Computed values

Crystal, Symmetry, Case, Functional, "Shortest Sc–S bond length, q = +1 [Å]", "Sc displacement from the ideal lattice site, charge state +1 [Å]"
zinc-blende CdS, F-43m, Sc on Cd's site, DD-RSH-CAM, 2.45, 0.03